HSE06 hybrid DFT gives carbon at the oxygen position (CO) in hexagonal lanthanum sesquioxide (P-3m1, trigonal) (overall spin moment 2 μB when the defect charge is +2, 1 μB when it is +1) (remark: one charge is never the lowest (negative U); the host also self-traps holes; such values missed their lab check) an emission linewidth at 0 K for hole capture by the +1 charge state of 0.44 eV.
HSE06 hybrid DFT predicts that Ho-substituted polar orthorhombic Hf0.5Zr0.5O2 with Ho on 18.8% of cation sites and 4.69% of the O sites vacant to compensate it (zero pressure, one Hf13Zr13Ho6O61 SQS) (remark: not checked against measurements; the polar phase is strongly distorted; a more distorted form of the stress-free polar phase is lower) has a mean electronic dielectric constant of 4.36.
r2SCAN meta-GGA gives a nitrogen–yttrium defect pair (NO–YZr) in m-zirconium(IV) oxide (ground-state structure at each charge state q) (remark: not checked against measurements) a defect relaxation volume in charge state +3 at E_F = E_VBM of 13.4 Å3 and a trace of the relaxation volume tensor for q = +3, E_F at the CBM of 13.7 Å3.
CCSD(T)//ωB97X-D3(BJ) gives gaseous Rh(Me-amd) (name: (N,N'-dimethylacetamidinato)rhodium) (remark: not checked against measurements; a ground state's spin is unsure; spin-contaminated) a first vertical ionization energy of 6.41 eV, an adiabatic ionization energy of 6.24 eV and an adiabatic EA of 0.37 eV.
DD-PBE0 on r²SCAN geometries predicts that interstitial Ge in amorphous Si2N2O (q = 0, cell-to-cell mean) (remark: not checked against measurements; a learned potential made the glass; a lower path may be missing; the guest binds to a flaw of the glass in some cells) has an effective migration barrier over 10 Å, measured from the lowest site of 3.54 eV.
r2SCAN meta-GGA gives lithium at the silicon position (LiSi) in rhodium monosilicide (Pnma, orthorhombic) (rich limits from the elemental reference phases or the onset of spontaneous vacancy formation, neglecting secondary compound phases) (remark: not checked against measurements) a solution energy of Li under Rh-rich conditions, relative to bulk Li of -0.04 eV and a solution energy of Li under Si-rich conditions, relative to bulk Li of 1.65 eV.
r²SCAN on HSE06 geometries predicts that Co on Al's site in wurtzite AlN (P63mc) (charge +1, spin 5/2, about C3v symmetry, nucleus: Al with 4 N at 1.88 to 1.92 Å, 3.1 Å from the atom with the most spin, mean of 3 alike) (remark: the isotropic part lacks core polarization) has a ²⁷Al isotropic hyperfine coupling constant of -0.40 MHz and a b(²⁷Al) = (A_∥ − A_iso)/2 of 0.88 MHz.
LC-ωPBE-D3(BJ)/SMD//B3LYP-D4 gives the oxidative attack of HO2⁻ on the Si–Si bond of the SiH2(SiH3)–SiH3 cluster model of Si in water (etchant conc. 1 M, multistep oxidation, 0 extra explicit H2O) (remark: this method missed its lab check; no saddle was found, so a constrained structure stands in for it; with so few waters the separated reactants lie too high, so the etchant seems too reactive) a Gibbs free energy of the first transition state (Si-O bond formation) relative to the separated reactants at 25 °C of 33.9 kJ/mol.
HSE06 hybrid DFT gives phosphorus interstitial migration in c-boron nitride (path: the lowest for long-range travel, charge +1) (remark: a rival form or path lies close; not checked against measurements) a lowest principal value of the migration dipole tensor, P_saddle − ⟨P_ground⟩ with the ground state averaged over its orientations (positive when it dilates the lattice) of -16.5 eV, an intermediate principal value of the saddle-point elastic dipole tensor relative to the orientation-averaged ground state (positive = expansive) of 7.7 eV and a highest principal value of the activation elastic dipole tensor (saddle point minus orientation-averaged ground state, positive for expansion) of 20.2 eV.
HISS gives a regular Ge-Ge bond with added 2 H near the interface of GeO2 on Ge(001) (1.1 Å into the Ge from interface 1) (remark: one site in one model; shallow levels aren't counted; the passivant doesn't stay bonded at the defect; its depth differs with its charge) a ground-state charge state in the p-type limit (E_F at the Ge VBM) of 2 e and an equilibrium defect charge for the Fermi level at E_C of Ge of 0.00 e.
HSE06 (partly with r²SCAN force constants) + T-matrix and Boltzmann transport predicts that the nitrogen interstitial (N_i) in wurtzite beryllium monoxide (-1 charge state, 1 × 10²⁰ defects per cm³, at 300 K within the relaxation time approximation, excluding scattering by free carriers) (remark: the same calculation in r2SCAN missed its lab check on dopants that give free carriers; the defect's scattering is probably a little low) has a cut-off frequency below which phonon modes account for 50% of the lattice heat conduction of 8.8 THz and a MFP at the 50% point of the phonon thermal conductivity accumulation function of 41 nm.
DFT (PBEsol) predicts that rock salt GaN with Li on 4.17% of the cation sites and Si on 8.33% of the cation sites (stress-free, one quasi-random Ga42Si4Li2N48 cell) (remark: not checked against measurements) has a lattice constant a of 4.201 Å.
RPBE//rev-vdW-DF2 predicts that the reaction Rh(hfac)(CO)2* → Rh(hfac)(CO)* + CO* on Rh(211) precovered with 5.6 NH per nm² (1.78 nm² cell, hfac: hexafluoroacetylacetonate) (remark: the reactant is unbound in this method, so this means little; the top lies below the separated reactants or products) has a forward activation barrier from the adsorbed reactant of -0.87 eV.
rev-vdW-DF2 gives CH3N(CH3)CH2CH2NCH(ads) on Ni2Al3(10-11) with Al termination a d_min(C–Al), adsorbate C to surface Al of 2.01 Å, a d_min(N–Al), adsorbate N to surface Al of 1.95 Å, a longest intra-adsorbate C-N bond length of 1.51 Å and an intramolecular C–C bond length of the adsorbed species of 1.53 Å.
PBEsol on HSE06 geometries predicts that a hafnium–magnesium defect pair (HfGa–MgGa) in monoclinic gallium sesquioxide (charge +1, spin 1/2, on the Ga site with 6 O at a mean 2.00 Å and the Ga site with 6 O at a mean 2.00 Å, about C1 symmetry, nucleus: Ga with 6 O at 1.93 to 2.09 Å, 2.09 Å from the atom with the most spin) (remark: the isotropic part lacks core polarization) has an isotropic hyperfine parameter a(⁶⁹Ga) of -40.0 MHz and an anisotropic part (A∥ − a_iso)/2 of the ⁶⁹Ga hyperfine interaction of -0.39 MHz.
r2SCAN meta-GGA gives Ta_W substitutional defect in amorphous W39Si23N38 (site-averaged) (remark: not checked against measurements; a learned potential made the glass; sites were chosen for an easy hop of the host's atom) an energy gained on bringing a W vacancy from far away to a neighbouring site of -0.14 eV, an activation barrier for a jump into an adjacent vacant W site of 1.40 eV and a vacancy-mechanism activation energy referenced to W self-diffusion, ΔE_m − E_b with E_b positive for attraction of 0.08 eV.
PBEsol on r²SCAN geometries gives vacancy-mediated molybdenum diffusion in ruthenium monosilicide (Pm-3m, cubic) (substitutional on the Ru site, paired with a Ru vacancy, chemical potentials limited by the elemental phases or spontaneous vacancy formation, competing compounds neglected) (remark: the same calculation in r2SCAN missed its lab check; may not be converged with the cell's size; an upper bound; diffusion in real samples may be far faster) an activation energy of diffusion with equilibrium vacancies, Ru-rich of 5.23 eV and an activation energy of diffusion with equilibrium vacancies, Si-rich of 4.31 eV.
r²SCAN ΔSCF on HSE06 geometries predicts that an As atom (bonded to 1 Ga at 2.48 Å, 1 As at 2.48 Å and 1 In at 2.63 Å; 1.4 Å from the defect's centre; 1.0 Å into the In0.5Ga0.5As from the interface) at an As dangling bond (backed by one As, one Ga and one In) with added F (charge -2; at the interface) in a stack of Al2O3 on As-terminated In0.5Ga0.5As(001) (remark: atoms' shifts narrowly missed their lab check; one small model of the interface; the alloy is an ordered stand-in; the passivant doesn't stay bonded at the defect; the defect has rebonded away from its first site) has an As 3d binding energy shift referenced to the average in the interior of defect-free In0.5Ga0.5As of -0.47 eV.
HSE06 hybrid DFT gives Lu on Hf's site next to Sn on Hf's site in monoclinic HfO2 (P21/c) (charge +1, spin 1, about C1 symmetry, nucleus: Lu with 7 O at 2.19 to 2.38 Å, part of the defect, 2.23 Å from the atom with the most spin) a spin density integrated over the atom's Voronoi cell of 0.008 electrons, a net p-electron spin within the atom's projector augmented-wave sphere of 0.003 electrons, an atomic d spin population ρ_d (PAW sphere) of -0.001 electrons and an atomic f spin population ρ_f (PAW sphere) of 0.007 electrons.
RPBE//rev-vdW-DF2 predicts that *HCOOH → *HCOO + *H on CO*-precovered Ir(211), 9.1 CO* nm⁻² (periodic surface cell of 1.09 square nanometres) has a transition-state energy relative to the separately adsorbed products of 0.93 eV and a change in apparent activation energy relative to the clean surface, both measured from the gas phase of 1.51 eV.
HISS gives an aluminum interstitial (Al_i) in α-aluminum(III) oxide (R-3c, rhombohedral) (N↑ − N↓ equivalent to 0 μB at q = -1 and 1 μB at q = -2, higher-lying local minimum at q = -1) (remark: a lower electronic state was found; from an extrapolated curve; such barriers missed their lab check, and real ones can be far lower) an activation barrier for capture of an electron at charge -1, Marcus model of 0.14 eV.
r²SCAN on HSE06 geometries gives a defect pair of vanadium at the silicon position and a silicon-site vacancy in 4H-carborundum (4H polytype, charge -1, spin 1, on the hexagonal site of Si and the quasi-cubic site of Si, about Cs symmetry, nucleus: C with 3 Si at 1.84 Å, with the most spin) a spin density integrated over the atom's Voronoi cell of 0.596 electrons.
LC-ωPBE-D3(BJ)/SMD//B3LYP-D4 predicts that the aqueous cleavage of the Ge-Ge bond of GeH(GeH3)(OH)-GeH3 (a cluster model of germanium) by NH2O⁻ (3 further explicit waters, etchant at 1 mol/L, associative path) (remark: this method missed its lab check; ωB97M-V's barriers for Ge and SiGe are far above those from measured etch rates) has an effective activation Gibbs energy at 25 °C (maximum rise above the lowest preceding minimum, reactants included) of 82.2 kJ/mol and a log10(k_Eyring/s⁻¹) per bond at 25 °C with 1 mol/L etchant of -1.6.
PBEsol on r²SCAN geometries predicts that Nb_Ru substitutional defect in amorphous Ru37Ta37N26 (site-averaged) (remark: not checked against measurements; a learned potential made the glass; only 2 sites gave a value) has a substitution energy with bulk Nb and bulk Ru as reference states of -0.02 eV.
ωB97M-V without VV10//ωB97X-D3(BJ) gives gaseous Pt(CO)2(NMe3) (name: dicarbonyl(trimethylamine)platinum) (remark: not checked against measurements) a mean electronic polarisability at zero frequency of 17.2 Å3.
HSE06 hybrid DFT predicts that interstitial O near the interface of HfO2 on Si(001) (0.6 Å into the Si from interface 1, the upper (001) face of Si against HfO2, bonded to 2 Si at charge 0, bonded to 1 Hf + 1 Si at charge -2, Fermi level at the VBM of Si, against O2 molecules) (remark: one site in one model; not converged with the cell's size; not checked against measurements) has a ΔE_f, charge state 0 of -4.28 eV.
optB88-vdW//rev-vdW-DF2 predicts that the reaction Ti(N(CH3)2)2Cl2* → Ti(N(CH3)2)2Cl* + Cl* on Al-terminated Al3Ti(110) precovered with 7.1 CH3 per nm² (periodic surface cell of 1.4 square nanometres) (remark: the same calculation in rev-vdW-DF2 missed its lab check on clean surfaces' barriers; the layer has a lower arrangement that the search missed; the layer rearranges into a higher form than its reference, and a lower one may exist; the search may have missed a lower arrangement of the layer; the layer is metastable; any barrier to entering the layer is left out; only an estimate, as no saddle converged) has an apparent activation barrier, referenced to the gas-phase reactant of 0.10 eV.
rev-vdW-DF2 gives CF3CHCHC(CF3)O on the θ-CuAl2(101) surface terminated by Al and Cu (remark: this method missed its lab check on binding energies; the surface itself rearranges) a harmonic free energy of adsorption at 10 Pa and 200 °C of -0.76 eV, a harmonic free energy of adsorption at 10 Pa and 300 °C of -0.45 eV and a harmonic free energy of adsorption at 10 Pa and 400 °C of -0.15 eV.
r2SCAN meta-GGA predicts that Co migration by the vacancy mechanism in Ag (Fm-3m) (on Ag's site, paired with a vacancy of Ag) has a q_Bader(Co) at the transition state of 0.34 e, a Co magnetic moment at the saddle point of 2.06 μ_B, a saddle-point relaxation volume of -6.7 Å3 and a nearest cobalt-silver distance at the transition state of 2.60 Å.
rev-vdW-DF2//r²SCAN+rVV10 predicts that H2 adsorbed on Ge(100)-(2×1) with one OH and one H per dimer, all OH on the same side of the row (non-dissociative adsorption, θ = 0.78 nm⁻²) (remark: not checked against measurements) has an adsorption energy, defined as E(adsorbate/surface) − E(surface) − E(free adsorbate) of -0.08 eV.
ωB97X-D3(BJ) gives the product complex for the gas-phase ligand-exchange reaction GaH2(C2H5) + BH3 → GaH3 + BH2CH2CH3 (singlet spin state) an entropy change from the isolated reactants at 298 K and 1 bar of -162.1 J/(mol K), a Ga···B separation in the additional bonding contact between the reactants of 2.20 Å, a Ga–B Mayer BO (additional inter-reactant bond) of 0.37, a Ga···H separation in the additional bonding contact between the reactants of 1.76 Å, a Ga–H Mayer BO (additional inter-reactant bond) of 0.45 and a Hirshfeld partial charge summed over the first reactant's atoms of 0.14 e.
one-shot HSE06 on r²SCAN+rVV10 orbitals and geometries gives a slab model of the orthorhombic Pca21 Hf0.5Zr0.5O2 (010) surface (free-standing, 4 cation layers) (polarization along c, alternating Hf and Zr planes, 2 O per 27 Å² cell on each surface replaced by 2 F each) (remark: not checked against measurements; the bare film is only metastable; it may have no barrier to the lower form; only metastable) a substitution energy per O replaced with 2 F, relative to the clean slab, with HF as reactant and H2O as by-product (negative if exothermic) of -2.295 eV and a ΔIP vs. bare film (bulk VBM reference, mean of both surfaces) of 1.14 eV.